Calculations on PtCu₅Sn₆ [C2/m] with DFT-PBE yield a density of states within about 0.4 eV of the Fermi level of 0.331 states/eV per atom.
With DFT-PBE, we obtain for CaTiCo₁₀ [P6/mmm] (remark: doubtful) a density of states within about 0.4 eV of the Fermi level of 1.320 states/eV per atom, a spin polarisation near the Fermi level of -70.39 % and a largest spin moment on one atom of 1.721 μB.